1. H-phase Ti₂AlC, Sn replacing Ti (Sn_Ti), substituted fraction x = 1/16: LAK density of states within about 0.4 eV of the Fermi energy 0.337 states/eV per atom
2. Hf₃S₄Te₂ in P3m1, no. 156, Nb replacing Hf (Nb_Hf) (site 2 of 3), substituted fraction x = 1/12: r2SCAN+D3(BJ) density of states within about 0.4 eV of the Fermi energy 0.267 states/eV per atom
3. SrMgAlSn2 in I-4m2: DFT (r2SCAN) density of states within about 0.4 eV of the Fermi energy 0.321 states/eV per atom
4. LaPdGa2Al4 in P4/mmm, Cu substituting for Pd, 1 in 4: hybrid DFT (HSE06) density of states within about 0.4 eV of the Fermi energy 0.177 states/eV per atom
5. γ-TiAl, Mo replacing Ti (Mo_Ti), substituted fraction x = 1/16: hybrid DFT (HSE06) density of states within about 0.4 eV of the Fermi energy 0.554 states/eV per atom
6. AgInSbS₄ in Imma, no. 74: DFT-PBEsol density of states within about 0.4 eV of the Fermi energy 0.310 states/eV per atom
7. Hf-Fe-Pd compound HfFe₄Pd in F4̄3m, no. 216: r2SCAN+rVV10 density of states within about 0.4 eV of the Fermi energy 0.679 states/eV per atom, spin polarisation near the Fermi level -56.23 %, largest local magnetic moment (spin contribution) 2.650 μ_B
8. SrRuCuO₅ (strontium ruthenium copper oxide) in C2/c, no. 15: r2SCAN+SOC density of states within about 0.4 eV of the Fermi energy 0.648 states/eV per atom
9. La-Au-Ag compound LaAu₄Ag₂ in I4/mmm, no. 139, Pb replacing Ag (Pb_Ag), with 12.5% lead: MS-PBEl density of states within about 0.4 eV of the Fermi energy 0.424 states/eV per atom
10. Sc₅Te₃ (scandium telluride) in P6₃/mcm, no. 193: r2SCAN+SOC density of states within about 0.4 eV of the Fermi energy 0.811 states/eV per atom
11. Nb₂TiSe₆ (niobium titanium selenide), P replacing Se (P_Se) (next to 1 Nb and 2 Ti) in a sheet, substituted fraction x = 1/18: HSE12+SOC density of states within about 0.4 eV of the Fermi energy 0.297 states/eV per atom
12. La₅Si₂Sb in Fmmm, no. 69, neutral Sb antisite on the Si site (Sb_Si) (site 2 of 2), simulation box of 32 atoms: DFT-PBEsol density of states within about 0.4 eV of the Fermi energy 1.170 states/eV per atom